formula & space group & theory & crystallographic density D_x [g/cm^3] & cohesive energy [eV/atom] \\
\hline
orthorhombic CrSeI & #59 & DFT (r2SCAN) & 4.92 & 3.18 \\